Simulation summary

With r2SCAN, we obtain for the (0001) surface of FeAlO3 (R-3) an ionization potential of 5.24 eV.
With the study of adsorption in HSE06+D4 (starting from r2SCAN+rVV10's structures), we obtain for the (10-1) surface of GaSb2Te2Cl4 (P-1) a HSE06-D4 adsorption energy of CO of -0.29 eV.
With r2SCAN, we obtain for the (110) surface of Sr2CuSi3 (Fmmm) an E_vac − EF of 3.16 eV.
Calculations on YCuPb (P63mc) with r2SCAN yield a magnetization M of 0.00 μB/atom.
Calculations on Cu2ZnGeTe3S (P1) with r2SCAN yield an E_form of -0.29 eV per atom.
With r2SCAN, we obtain for Co5Ga (C2/m) a volume of 11.3 Å3/atom.
With r2SCAN, we obtain for a V_O^{×} center in double perovskite strontium aluminum tantalate (Fm-3m) (O-rich conditions) a formation energy of 7.06 eV.
With r2SCAN, we obtain for Nb3VC4 (Cmmm) a magnetization M of 0.00 μB/atom.
With HSE06, we obtain for AgGaTeSe (I212121) a calculated smallest direct band-gap energy Eg,dir of 1.32 eV.
Calculations on GaSb7(PO4)8 (Cm) with rev-vdW-DF2 yield an E_form of -1.96 eV per atom.
Calculations on the (001) surface of KSn3As3 (Pnma) with RPBE (remark: on (001), C next to K, O to K and Sn) yield a DFT-RPBE CO2 dissociation barrier starting from the gas-phase molecule of 1.181 eV, a DFT-RPBE CO2 dissociation barrier relative to the adsorbed molecule of 1.32 eV and a CO2 dissociation TS energy (RPBE) of 1.18 eV.
With HSEsol, we obtain for Mg8Cd8OTe8Se7 (P1) a calculated band gap of 1.28 eV.